Calculated properties

α-cristobalite SiO₂(101) with a single-silanol density of 4.9 nm⁻², band of the symmetric C-H stretch of CH3 bonded to Si (3 modes per cell) at the reacting site after the step O-H* + SiMe3(NMe2) → O-SiMe3* + HNMe2, cell area 1.6 nm²
functional: GGA-PBEsol
remark: the product may have lower forms
mean length of the bonds involved in the stretch: 1.104 Å